DFT results

In2CrTeO8 [Cmmm], (010) facet, slab thickness = 6.9 Å
functional: DFT-r2SCAN
magnetization M: 0.2 μB/atom

Co3AgAl4 [Im-3m]
functional: DFT-PBEsol
magnetization M: 0.2 μB/atom

GdY2Ag3In3 [Amm2]
functional: MGGAC
magnetization M: 0.8 μB/atom

ZrTaCoSi2 [I-4m2], (100) surface, 7.5 Å film
functional: DFT-PBEsol
magnetization M: 0.0 μB/atom